Calculated properties

formula, system, method, remark, Si(attacked)–C(leaving) distance [Å], distance between the attacked Si and the O of the molecule [Å], internuclear distance r from the transferred H to the O of the attacking molecule [Å], distance between the leaving C and the transferred H [Å]
organosilicate glass (SiCOH) with CH3/Si = 1/3 (Si30C10O55H30 model), "reaction Si-CH3 + CH3OH → Si-OCH3 + CH4 of one molecule with one Si-CH3 bond, at one 1.83 Å bond picked as typical, with the attacked Si bonded to O at 1.61, O at 1.62, O at 1.64 and C at 1.83 Å, and the leaving C to 3 H and 1 Si at angles of 110°, 111° and 112° to the bond, with the molecule beside it, before it reacts", r2SCAN+rVV10, the glass is a bond-switching model, 1.83, 4.59, 0.97, 4.91